Calculated properties

Si(111), with one H on each top Si atom, after 7.8 exchanges per nm² of H for F, one impact of a neutral 50 eV Ar atom, incident along the normal, on a line that passes 1.72 Å from F 1.6 Å above the top and 1.72 Å from Si at the top, slab at 0 K / PBEsol on r2SCAN geometries (remark: not checked against measurements; the slab is thin for this impact; one trajectory, not a mean) / lasting energy change (of the relaxed slab holding the Ar and whatever left it, at rest, over the untouched slab and the free projectile) 14.43 eV
α-cristobalite SiO2(101) with 4.9 F per nm², one impact of a neutral 25 eV Ar atom, incident along the normal, aimed at a point 0.1 Å from the highest Si atom, on a line that passes 0.72 Å from F 1.3 Å above the top and 0.10 Å from Si 0.1 Å below the top, slab at 0 K / RPBE on r2SCAN geometries (remark: not checked against measurements; one trajectory, not a mean) / lasting energy change (of the relaxed slab and whatever left it, at rest, over the untouched slab and the free projectile) 4.24 eV